Calculated properties

## MgZnS2 (R3m), (11-20) surface, 3.9 Å film
DFT-PBEsol results
valence band maximum below the vacuum level: 6.40 eV

## beta-tin nitride (P63/m, hexagonal), carbon incorporated on the nitrogen sublattice (site 2 of 2), 1/16 substitution
DFT-r2SCAN results
calculated widest band gap in the vicinity of the Fermi level: 0.648 eV
calculated energy gap between occupied and unoccupied states: 0.648 eV
experimental value: undoped Sn3N4 (γ, spinel, Fd-3m): band gap = 1.55 eV

## CaBe2AsP (C2/m)
DFT-PBE results
directionally averaged hole effective mass (harmonic mean): 0.245 m₀
polycrystalline shear modulus in the Voigt-Reuss-Hill approximation: 53.21 GPa
isotropic Young's modulus in the Voigt–Reuss–Hill (VRH) scheme: 129.4 GPa
maximum phonon frequency at Γ (simulation cell): 514.2 cm⁻¹
mixing enthalpy with respect to P-3m1 CaBe2P2 and P-3m1 CaBe2As2: 3.958 meV atom⁻¹
Hill-averaged Poisson ratio: 0.216

## hexagonal WSi2 (P6222), Mo substituting for W, 1 in 9
rev-vdW-DF2 results
calculated energy gap between occupied and unoccupied states: 0.000 eV

## rhombohedral alumina (R3m, rhombohedral), neutral aluminum vacancy defect (5-fold site), periodic cell with 35 atoms
r2SCAN+D3(BJ)-ATM results
total magnetic moment per cell: 3 μ_B
maximum site-projected spin moment: 0.514 μ_B

## ZrTi3Ge4Si4 (C222)
DFT (LDA) results
remark: doubtful: it includes the strain energy of another functional's geometry
mixing enthalpy with respect to F222 TiGeSi and F222 ZrGeSi: 16.04 meV atom⁻¹

## rhombohedral InAlSbBi (R3m, rhombohedral)
DFT-PBE results
remark: doubtful
C44: 18.02 GPa
Hill-averaged Poisson ratio: 0.275
longitudinal sound speed in the polycrystalline material: 3.382 km s⁻¹
vt (polycrystal): 1.884 km s⁻¹
θD from elastic constants: 191.1 K

## B3 magnesium oxide(110), 11.2 Å slab
HSE06@PBE results
electron affinity χ: 2.26 eV
experimental value: MgO (Fm-3m): electron affinity = 1.2 eV

## α-PbO2-type germanium dioxide, hydrogen incorporated on the oxygen sublattice, 1/16 substitution
DFT (LDA) results
remark: doubtful: it includes the strain energy of another functional's geometry
ΔE_sub: 4.82 eV

## tetragonal AlHf (P4/mmm, tetragonal), neutral hydrogen interstitial defect, 32-atom supercell, Al-rich conditions
AM05 results
remark: doubtful: it includes the strain energy of another functional's geometry
E_f: -0.09 eV

## rhombohedral GeSb2Se4 (R3m, rhombohedral), two-dimensional (2D) nanosheet, 2L
DFT-r2SCAN results
remark: doubtful
electron work function: 5.79 eV

## orthorhombic Pd2GeSi (Pmn21, orthorhombic), -3% biaxial strain in the (010) plane, indexed on the ordered cell
DFT-PBEsol results
DOS near EF (about ±0.4 eV): 0.255 states/eV per atom

## tetragonal Mn2LaGe2 (I4/mmm, tetragonal), neutral germanium vacancy defect, periodic cell with 25 atoms
PW91 results
DOS near EF (about ±0.4 eV): 0.871 states/eV per atom
spin polarisation of the electronic states near the Fermi level: -25.86 %
total magnetic moment per cell: 22.58 μ_B
maximum site-projected spin moment: 2.722 μ_B

## monoclinic Mo2WTaS5Se3 (Pm, monoclinic)
r2SCAN+rVV10 results
remark: doubtful: it includes the strain energy of another functional's geometry
mixing enthalpy with respect to Pm W2Mo2S5Se3 and Pm Ta2Mo2S5Se3: 5.909 meV atom⁻¹

## trigonal MoWN2(11-20) (P3m1, trigonal), 8.7 Å slab
DFT (LDA) results
DOS near EF (about ±0.2 eV): 0.551 states/eV per atom

## cubic PtNa2H6(110) (Fm-3m, cubic), 7.7 Å slab
DFT-r2SCAN results
valence band maximum below the vacuum level: 6.49 eV

## Zn2SiO4 (I-42d), Ag substituting for Zn, 1 in 8
DFT-PBE results
ΔE_sub: 3.79 eV

## rhombohedral Ga2PSb(11-20) (R-3m, rhombohedral), 5.6 Å slab
RPBE+D3 results
DOS near EF (about ±0.2 eV): 0.578 states/eV per atom

## orthorhombic ZnCdSiO4 (I212121, orthorhombic), antimony incorporated on the silicon sublattice, 1/4 substitution
MACE-MPA-0 (machine-learned potential) results
ΔE_sub: 5.07 eV

## rhombohedral Al4C3 (R-3m), neutral C interstitial, 28-atom cell, C-rich
PBEsol+D3(BJ) results
remark: doubtful: it includes the strain energy of another functional's geometry
E_f: 3.71 eV

## monoclinic SnTiS4 (P2/m, monoclinic)
PBE+D3(BJ) results
DOS near EF (about ±0.2 eV): 0.158 states/eV per atom

## monoclinic NbTaAlYO8 (P2, monoclinic)
DFT-PBE results
density: 6.092 g cm⁻³
mean NN distance: 1.941 Å
lattice parameter a: 4.825 Å
unit-cell edge length b: 5.730 Å
length of lattice vector c: 5.106 Å
lattice angle β of the conventional cell: 91.10 degrees

## triclinic AgLi3C2O6 (P1, triclinic)
DFT-PBEsol results
mean bond length at the Li site for 3-fold coordination: 1.966 Å

## monoclinic HfAgRbTe3(010) (P21/m, monoclinic), 6.2 Å slab
DFT-PBEsol results
electron work function: 4.30 eV